With r2SCAN+U, we obtain for CaCrF4 (space group P-1, no. 2) a density of 3.26 g/cm³.
With r2SCAN meta-GGA, we obtain for Ca2Pt2Zn (space group Immm, no. 71) a density of 8.53 g/cm³, a cohesive energy of 4.35 eV/atom and a states at Fermi level of 0.40 per eV per atom.